Simulation summary

compound	system	functional	remark	result
α-cristobalite SiO2(101) with 2.4 OSiMe3 and 2.4 OH per nm²	C atom (in C6H10; bonded to 2 H and 2 C; one of 2 alike) of reacted 3-hexyne (turned into C7H13 (with CH3 from the slab, on Si)), coverage 0.61 per nm²	HSE06 ΔSCF on r²SCAN+rVV10 geometries	its lab check passed, but had no case like this; one of several forms of this termination; other products may be lower	C 1s BE (vs. E_vac of the adsorbate-free surface, one-point calibration to experiment) 289.18 eV
clean α-Al2O3(0001) slab	C atom (in C3H9Si; bonded to 3 H and Si; C-Si 1.85 Å; one of 2 alike) of the adsorbed product of the step SiMe3Cl → SiMe3* + Cl*, coverage 0.73 per nm²	PBEsol ΔSCF on r²SCAN+rVV10 geometries	its lab check passed, but had no case like this; the product may have lower forms	C 1s BE (vs. E_vac of the adsorbate-free surface, one-point calibration to experiment) 288.44 eV
adsorbate-free Ru(0001)	C atom (in C9H9O3Ru; bonded to 2 H and C, and to Ru of the surface) of the adsorbed product of the step Ru(dmbd)(CO)3 → C9H9O3Ru* + H* (Ru(dmbd)(CO)3 dissociates at a C-H bond of one of the diene's methyls; dmbd = 2,3-dimethylbutadiene), coverage 0.99 per nm²	PBEsol ΔSCF on r²SCAN+rVV10 geometries	its lab check passed, but had no case like this; the product may have lower forms	C 1s BE (vs. E_F, one-point calibration to experiment) 283.63 eV
non-crystalline Si3N4 functionalized with NH2 at 4.3 groups/nm² and NH at 4.3 groups/nm²	C atom (in C7H6O; bonded to 3 C) of reacted benzaldehyde (inserted into a surface Si-N bond), coverage 0.86 per nm²	r²SCAN ΔSCF on r²SCAN+rVV10 geometries	its lab check passed, but had no case like this; one small patch, and a learned potential made the glass; the surface is metastable, as it has a lower form; other products may be lower	C 1s BE (vs. E_vac of the adsorbate-free surface, one-point calibration to experiment) 289.55 eV
adsorbate-free Mo(110)	C atom (in C4F4; bonded to F and 2 C, and to Mo of the surface) of reacted hexafluorobutadiene (split into C4F4 (on Mo) and 2 × F (on Mo)), coverage 0.89 per nm²	r²SCAN ΔSCF on r²SCAN+rVV10 geometries	its lab check passed, but had no case like this; other products may be lower	C 1s BE (vs. E_F, one-point calibration to experiment) 286.23 eV
2×1-reconstructed Si(100) slab with both atoms of every dimer singly H-terminated	C atom (in C3H8N; bonded to 3 H and C) of the adsorbed product of the step Si-H* + Hf(NEtMe)4 → Si-NEtMe* + HfH(NEtMe)3, coverage 0.85 per nm²	r²SCAN ΔSCF on r²SCAN+rVV10 geometries	the product may have lower forms	C 1s BE (vs. E_vac of the adsorbate-free surface, one-point calibration to experiment) 289.49 eV
hydroxylated monoclinic HfO2(-111), with 2.3 terminal OH and 2.3 bridging OH per nm²	C atom (bonded to 3 H and C) of intact adsorbed EtSH, coverage 0.76 per nm²	HSE06 ΔSCF on r²SCAN+rVV10 geometries	its lab check passed, but had no case like this	C 1s BE (vs. E_vac of the adsorbate-free surface, one-point calibration to experiment) 290.20 eV